Simulation summary

Formula, Space group, Method, Density of states within about 0.2 eV of the Fermi energy [states/eV per atom]
alpha-Ti, P63/mmc, PBE, 1.104